Crystal, Space group, Method, Remark, Energy of mixing from CsCaBr3 and CsCaCl3 in the Pm-3m structure [meV/atom]
tetragonal CsCaBrCl2, No. 123, PET-OMat-S+D3(BJ) (machine-learned potential), doubtful: the cell and its end members may not have kept one structure, 2.765